First-principles data

Task: estimate the HSE result for Sc2SbBi in P63/mmc.
Answer: elastic stiffness constant C33 114.9 GPa, elastic stiffness constant C44 56.48 GPa and Poisson's ratio (Voigt–Reuss–Hill average) 0.252